| Compound | System | Method | Remark | Hf 4f7/2 CLS relative to the substrate component [eV] |
|---|---|---|---|---|
| bare monoclinic HfO2(-111) | surface Hf atom (bonded to 6 O, and to Cl of the adsorbate; 1.4 Å below the adsorbate-free surface's top heavy atom; one of 4 alike) beside reacted WCl6 (split into Cl5W (on Hf and O) and Cl (on Hf)), coverage 0.76 per nm² | PBEsol ΔSCF on r2SCAN+rVV10 geometries | its lab check passed, but had no case like this; other products may be lower; less sure for a transition metal in a compound | -0.06 |